Computed values

compound  method  surface energy γ [J/m²]  chemical potential for surface clearing [eV]  mean value of the surface stress [N/m]  phase-boundary distance [eV]  segregation energy E_seg [eV]
As-containing Si(001) in equilibrium with a reservoir of Sb at Δμ = −0.1 eV  VASP (PBE)  0.394  -0.906  -0.141  0.80  -0.804